formula & case & theory & remark & result \\
\hline
α-cristobalite SiO2 (101) with silanol number α_OH = 4.9 nm⁻² (single silanols) & Al atom (bonded to 3 F, and to O of the surface) of intact adsorbed AlF3, coverage 0.61 × 10¹⁴ cm⁻² & HSE06 ΔSCF on r2SCAN+rVV10 geometries & not checked against measurements & core-level Al 2p3/2 binding-energy shift (relative to Al bonded to 3 F in gaseous AlF3) -2.40 eV \\
a-Al2O3 functionalized with OH at 7.2 groups/nm² & surface Al atom (bonded to 5 O, and to I of the adsorbate; 2.0 Å below the adsorbate-free surface's top heavy atom) beside intact adsorbed HfI4, coverage 0.90 × 10¹⁴ cm⁻² & PBEsol ΔSCF on r2SCAN+rVV10 geometries & its lab check passed, but had no case like this; one small patch, and a learned potential made the glass; the surface is metastable, as it has a lower form; a bond of the surface opens & core-level Al 2p3/2 binding-energy shift (relative to the substrate's own line) 0.35 eV \\
bare amorphous InGaZnO4 & Al atom (bonded to 3 C, and to O of the surface) of intact adsorbed AlMe3, coverage 0.86 per nm² & PBEsol ΔSCF on r2SCAN+rVV10 geometries & not checked against measurements; one small patch, and a learned potential made the glass; at best metastable, as a reacted form is lower & core-level Al 2p3/2 binding-energy shift (relative to Al bonded to 3 C in gaseous AlMe3) -0.65 eV \\
AlN(10-10) slab with each top Al terminated by a single NH2 and each top N by a single H & Al atom (in CH5AlN; bonded to N and C, and to 2 N of the surface) of the adsorbed product of the step N-AlMe2* + NH3 → N-AlMe(NH2)* + CH4 (earlier: AlMe3 monomer binds at N-H and loses Me as CH4), coverage 1.08 × 10¹⁴ cm⁻² & HSE06 ΔSCF on r2SCAN+rVV10 geometries & not checked against measurements; the product may have lower forms & core-level Al 2p3/2 binding-energy shift (relative to Al bonded to 3 C in gaseous AlMe3) -2.03 eV \\
bare, unpassivated (110) RuAl & surface Al atom (bonded to 6 Ru and 3 Al, and to Mo of the adsorbate; 0.2 Å below the adsorbate-free surface's top heavy atom) beside intact adsorbed MoOCl4, coverage 1.00 × 10¹⁴ cm⁻² & r2SCAN ΔSCF on r2SCAN+rVV10 geometries & its lab check passed, but had no case like this; at best metastable, as a reacted form is lower & core-level Al 2p3/2 binding-energy shift (relative to the substrate's own line) 0.08 eV; initial-state part of the Al 2p3/2 shift (relative to the substrate's own line) 0.26 eV; final-state (screening) part of the Al 2p3/2 shift (relative to the substrate's own line) -0.18 eV \\
bare, unpassivated (110) NiAl & surface Al atom (bonded to 6 Ni and 4 Al, and to Zn of the adsorbate; level with the adsorbate-free surface's top heavy atom) beside reacted ZnMe2 (split into CH3Zn (on Al and Ni) and CH3 (on Al and Ni)), coverage 1.08 × 10¹⁴ cm⁻² & RPBE ΔSCF on r2SCAN+rVV10 geometries & its lab check passed, but had no case like this; other products may be lower & core-level Al 2p3/2 binding-energy shift (relative to the substrate's own line) -0.10 eV \\
bare, unpassivated (100) TiN & Al atom (bonded to 3 C, and to N of the surface) of intact adsorbed AlEt3, coverage 0.86 × 10¹⁴ cm⁻² & RPBE ΔSCF on r2SCAN+rVV10 geometries & not checked against measurements; the hole is probably overscreened in this small cell & core-level Al 2p3/2 binding-energy shift (relative to Al bonded to 3 C in gaseous AlEt3, after adding the adsorbate-free surface's work function) -2.86 eV \\
bare (111)-oriented rhodium surface & Al atom (in C2H6Al; bonded to 2 C, and to 3 Rh of the surface) of reacted AlHMe2 (split into C2H6Al (on Rh) and H (on Rh)), coverage 1.01 × 10¹⁴ cm⁻² & r2SCAN ΔSCF on r2SCAN+rVV10 geometries & not checked against measurements; other products may be lower & core-level Al 2p3/2 binding-energy shift (relative to Al bonded to H and 2 C in gaseous AlHMe2, after adding the adsorbate-free surface's work function) -2.27 eV; initial-state part of the Al 2p3/2 shift (relative to Al bonded to H and 2 C in gaseous AlHMe2, after adding the adsorbate-free surface's work function) 1.12 eV; final-state (screening) part of the Al 2p3/2 shift (relative to Al bonded to H and 2 C in gaseous AlHMe2, after adding the adsorbate-free surface's work function) -3.39 eV \\
gaseous trimethylaluminium dimer (Al2Me6) & Al atom (bonded to 4 C; one of 2 alike), one molecule in free space & RPBE ΔSCF on r2SCAN+rVV10 geometries & its lab check passed, but lacked some of these elements & core-level Al 2p3/2 binding-energy shift (relative to Al bonded to 3 Cl in gaseous AlCl3) -3.52 eV \\
gaseous (ethyldimethylamine)trihydridoaluminium (AlH3(NEtMe2)) & Al atom (bonded to 3 H and N), one molecule in free space & HSE06 ΔSCF on r2SCAN+rVV10 geometries & its lab check passed, but lacked some of these elements & core-level Al 2p3/2 binding-energy shift (relative to Al bonded to 3 Cl in gaseous AlCl3) -4.28 eV \\